First-principles data

| Formula | Space group | System | Method | Remark | Result |
|---|---|---|---|---|---|
| GaAs(110) surface with every topmost Ga capped by one OH and every topmost As by one H | - | Al atom (in C2H6Al; bonded to 2 C, and to 2 O of the surface) of the adsorbed product of the step O-H* + AlMe3 → O-AlMe2* + CH4, coverage 0.74 × 10¹⁴ cm⁻² | PBEsol ΔSCF on r2SCAN+rVV10 geometries | its lab check passed, but had no case like this; the surface is metastable, as it has a lower form; its calibration, in a metal, may not carry over; the product may have lower forms | binding energy Eb of the aluminum 2p3/2 level with respect to the vacuum level of the surface without adsorbates (calibrated to one measured line) 77.05 eV |
| beta-gallium oxide | C2/m, No. 12 | Ca_Ga-Cl_O associate, charge +1, spin 1/2, on the O site with 3 Ga at a mean 1.91 Å and the Ga site with 6 O at a mean 2.00 Å, about C1 symmetry, nucleus: Ga with 4 O at 1.83 to 1.87 Å, 4.32 Å from the atom with the most spin | DD-PBE0 on HSE06 geometries | the isotropic part lacks core polarization | isotropic hf interaction constant a of ⁶⁹Ga -4.63 MHz; ⁶⁹Ga anisotropic hyperfine parameter b (A∥ = a + 2b) 1.41 MHz |
| perovskite SrHfO3 with 2 Nd substituting for Sr and 1 Sr vacancy per 8 formula units | - | unstressed, most stable arrangement identified, Pm space group | DD-PBE0 on r2SCAN+rVV10 geometries | not checked against measurements; 4f levels left out | computed E_gap 6.4 eV |
| H_i near SiO2/4H-SiC on the polar (0001) and (0001̄) faces (model 3) | - | Si-face (0001) 4H-SiC/a-SiO2 interface 1, 1.2 Å on the SiO2 side, bonded to 1 C in the +1 state and to 1 Si in the -1 state | hybrid DFT (HSE06) | one site in one model | total spin magnetization in charge state +1 0.00 μ_B; H–C bond length, the shortest bond of the H atom, in charge state +1 1.100 Å; Q(H) from IAO analysis, charge state +1 0.17 e |
| bilayer of GaSe-type In2SSe (S-In-In-Se from the bottom) in AbbA AbbA stacking | - | site order: bottom to top, uppercase = anion | rev-vdW-DF2 | not checked against measurements; sensitive to the choice of valence shells | stacking energy relative to AbbA BccB 88.23 meV per unit cell; vdW gap d_vdW (atomic plane to atomic plane) 3.721 Å |
| ruthenium on the aluminum sublattice at the (113)[1-10] symmetric tilt CSL boundary (Σ = 11) in the L1_2 phase of Al3Sc | - | one impurity atom per 1.11 nm² | DFT (r2SCAN) | not checked against measurements | Rice-Wang change in work of separation per solute atom, solute left in its as-cleaved position (negative if embrittling) 0.17 eV; change in the Griffith work of interfacial separation due to the solute (solute left at the site where cleavage finds it) 0.02 J m-2; FS segregation energy of the solute from a substitutional site in bulk Al3Sc, solute remaining at the site exposed by cleavage (negative = bound) 0.25 eV |
| a-In-Ga-O (cation ratio In:Ga = 3:1) | - | O atom (bonded to 3 In and 1 Ga; 3.72 Å from the defect) at interstitial H (charge -1; as a hydroxyl; nearest metals Ga at 2.3 Å, In at 2.6 Å, In at 2.8 Å, Ga at 3.0 Å and In at 3.3 Å) | HSE06 on r2SCAN geometries | such values missed their lab check; a learned potential made the glass; the structure isn't a minimum in HSE06; it may ionize in a larger cell; metals trap two of the electrons, and in HSE06 such forms are almost never as stable as charge +1; includes a lasting rearrangement of the glass | ¹⁷O NMR quadrupolar coupling parameter C_Q -4.38 MHz |
| heavily Te-doped AlN (P6₃mc) at a doping level of 6.7×10²⁰ cm⁻³ (1.39% of N replaced) | - | periodic neutral doping, host r2SCAN lattice, single mirror plane at the site, without spin-orbit coupling | DFT (r2SCAN) | not checked against measurements | CBM energy of the doped crystal relative to the pristine CBM, after alignment at the host cores 0.004 eV; spectral weight retained by the conduction band edge 79 %; fraction of the conduction band edge state on tellurium 0.4 %; spin splitting at the bottom of the conduction band (E_minority − E_majority) -0.170 eV |
| a-In-Zn-O (cation ratio In:Zn = 1:1) | - | O atom (bonded to 3 In; 3.22 Å from the defect) at an O vacancy holding two H (charge +2; as one H on metal and a hydroxyl; the missing O was bonded to 3 In and 1 Zn; nearest metals Zn at 1.8 Å, In at 2.2 Å, In at 2.3 Å, In at 2.8 Å and In at 3.0 Å) | LAK on r2SCAN geometries | such values missed their lab check; a learned potential made the glass | ¹⁷O NMR quadrupolar coupling parameter C_Q 3.97 MHz |
| the aqueous cleavage of the Si-O bond of Si(CH3)2(OH)-OSiH3 (a cluster model of a low-k organosilicate) by HF with H3O⁺ | - | 3 further explicit waters, etchant at 1 mol/L, its parts already together, direct path with no adduct | ωB97M-V/SMD//B3LYP-D4 | this method missed its lab check | log10 of the pseudo-first-order Eyring rate constant per bond in s⁻¹ at 25 °C and 1 mol/L preassociated etchant -1.5 |
| reaction Mo(N(CH3)2)4* → Mo(N(CH3)2)3* + N(CH3)2* on Si-terminated tetragonal MoSi2(112) | - | - | optB88-vdW//rev-vdW-DF2 | the same calculation in rev-vdW-DF2 missed its lab check; the barrier may be far too high, as the path may not begin at the reactant's lowest pose; no saddle, as the path falls straight to the products; further bonds break past the saddle | barrier along the proposed path, relative to the adsorbed reactant 0.27 eV; energy of the highest point on the proposed path relative to the gas-phase reactant -2.92 eV |
| a-In-Ga-O (cation ratio In:Ga = 2:1) | - | O atom (bonded to 2 In and 2 Ga; to 1 In and 2 Ga without the defect; 3.64 Å from the defect) at interstitial H (charge -1; as a hydroxyl; nearest metals Ga at 2.4 Å, In at 2.7 Å, In at 2.8 Å, Ga at 2.8 Å and In at 3.0 Å) | DFT (r2SCAN) | not checked against measurements; a learned potential made the glass; it may ionize in a larger cell; metals trap two of the electrons, and in HSE06 such forms are almost never as stable as charge +1; without the cell's charged background, about 0.2 eV higher per unit of positive charge; with the core hole its sign may differ | initial-state O 1s core-level binding energy shift relative to the O average in the defect-free film -0.05 eV; change in the atom's initial-state O 1s binding energy on introducing the defect -0.25 eV |
| reaction Ru(EtCp)(dmpd)* → Ru(CH3C(CH)CHC(CH2)CH3)(EtCp)* + H* on Ru(10-15) precovered with 5.9 NH per nm² | - | 1.69 nm² cell, dmpd: 2,4-dimethylpentadienyl | RPBE//rev-vdW-DF2 | the layer rearranges into a higher form than its reference, and a lower one may exist; the search may have missed a lower arrangement of the layer | transition-state energy referenced to the vapour-phase reactant 0.84 eV; ΔETS relative to the clean surface (gas-phase reference for both) 2.00 eV |
| Si(001)/nitrided SiO2/HfO2 stack | - | added F atom (bonded to 1 Si at 1.59 Å; 0.8 Å into the amorphous SiO2 from the Si/SiO2 interface at the channel's upper face) at a Si dangling bond (backed by two Si and one O) with added F (charge 0; 0.2 Å into the amorphous SiO2 from the Si/SiO2 interface at the channel's upper face) in a stack | hybrid DFT (HSE06) | one small model of the interface | ground-state intrinsic atomic orbital (IAO) charge on the fluorine atom -0.53 e |
| uncoated rutile-phase SnO2(110) | - | ordered monolayer of the carboxylic acid C12H25NO2 (R-COOH → RCOO* + H*, R = 11-aminoundecyl, H* on a surface anion), 3.11 molecules per square nanometre, with 2 in the computational cell | optB88-vdW on rev-vdW-DF2 geometries | this kind of calculation missed its lab check; sensitive to the slab's thickness; such changes were mostly too negative | ΔΦ (vacuum level shift, no band bending) -2.50 eV |
| Ge (germanium) | - | P_Ge-Va_Ge associate, total magnetic moment 0 μB for q = -1 and 1 μB for q = -2 | HISS | the spin is unsure; such values missed their lab check | luminescence band width at 0 K for capture of an electron by the defect with charge -1 0.09 eV; full width at half maximum of the emission band at 0 K for hole capture at charge -2 0.06 eV |